DFT results

Formula, Space group, Functional, Lattice thermal conductivity in its best direction at 300 K by the Boltzmann equation in r2SCAN [W/(m K)]
SnAlLiSe4, I-4, r2SCAN+rVV10, 6.27